Pt4SSeTe6 (space group Pm, no. 6) / rev-vdW-DF2 / ⟨dNN⟩ (Pt site, 6-fold coordination) 2.707 Å
PtN6H12O4 (space group C2/m, no. 12) / r2SCAN+rVV10 (remark: doubtful: the cells may be in different spin or electronic states, so their differences needn't come from the stated change) / ⟨dNN⟩ (Pt site, 6-fold coordination) 2.033 Å
Hf3PtS8 (space group P2/m, no. 10) / PBE+D3(BJ) / ⟨dNN⟩ (Pt site, 6-fold coordination) 2.426 Å
Na2PtVO4 (space group C2/m, no. 12) / DFT-PBE / ⟨dNN⟩ (Pt site, 6-fold coordination) 2.672 Å